Computed values

We ran HSE06 on the (100) surface of LaPt2Ge [Pnma] (11.4 Å film) (remark: doubtful: it includes the strain energy of another functional's geometry) and found that its surface energy is 1.45 J/m2.
When a tetragonal LaBa8(100) slab [#139] (19.0 Å thick film) is calculated with r2SCAN, the surface energy is 0.40 J/m2.
We ran r2SCAN on a rhombohedral ZnK4Sb2(11-20) slab [#166] (11.9 Å thick film) and found that its surface energy is 0.28 J/m2.
When a monoclinic HgPb2S2I2(010) slab [#12] (11.1 Å thick film) is calculated with PBEsol, the surface energy is 0.25 J/m2.
When a tetragonal InNa4Br5(100) slab [#87] (19.2 Å thick film) is calculated with PET-MAD-S 1.6+D3(BJ) (machine-learned potential), the surface energy is 0.26 J/m2.
When a tetragonal Ir2NbTiY(100) slab [#119] (6.5 Å thick film) is calculated with PBEsol, the surface energy is 2.09 J/m2.
When a rhombohedral In5N4P(11-20) slab [#160] (3.6 Å thick film) is calculated with PBEsol, the surface energy is 0.84 J/m2.
When a rhombohedral Zn3Ni2Pd2(001) slab [#166] (12.0 Å thick film) is calculated with MACE-MPA-0 (machine-learned potential), the surface energy is 1.56 J/m2.
We ran PBEsol on a tetragonal AlAuTa2(100) slab [#139] (3.9 Å thick film) and found that its surface energy is 2.30 J/m2.
We ran PBEsol on a monoclinic Ge3Se4(010) slab [#12] (7.4 Å thick film) and found that its surface energy is 0.32 J/m2.
We ran HSE06 on a monoclinic Sr2ZnNBi(010) slab [#11] (8.4 Å thick film) and found that its surface energy is 0.70 J/m2.
When a tetragonal Ga2Ni2Ba(100) slab [#139] (6.2 Å thick film) is calculated with r2SCAN, the surface energy is 0.91 J/m2.
We ran r2SCAN on a cubic CuSrGe(001) slab [#198] (6.5 Å thick film) (remark: doubtful: it includes the strain energy of another functional's geometry) and found that its surface energy is 0.84 J/m2.
We ran r2SCAN on a tetragonal NiLaSrO4(100) slab [#107] (7.6 Å thick film) and found that its surface energy is 1.21 J/m2.
We ran PET-OMat-S (machine-learned potential) on a tetragonal Al4Ni2PtCo(110) slab [#99] (6.1 Å thick film) and found that its surface energy is 1.54 J/m2.
We ran PBEsol on an orthorhombic Al5Pd2Ba(010) slab [#71] (11.0 Å thick film) and found that its surface energy is 1.28 J/m2.